Simulation summary

compound  symmetry  functional  bulk modulus [GPa]
trigonal Al2Co8MoTi  P3m1  SevenNet-l3i5 (machine-learned potential)  189